With r2SCAN+rVV10, we obtain for a substrate-free ZrO2 film 7 cation layers thick, cut parallel to the (011) plane of the antipolar Pbca crystal (indices defined for lattice constants 10.1, 5.3, 5.1 Å, nothing adsorbed) (remark: not checked against measurements) a surface stress f_xx (x along the 7.32 Å cell edge, tensile > 0) of 5.33 N/m, an in-plane surface stress normal to the 7.32 Å lattice vector (positive = tensile) of -0.70 N/m and a shear surface stress abs(f_12) (axis 1 along the 7.32 Å lattice vector) of 0.02 N/m.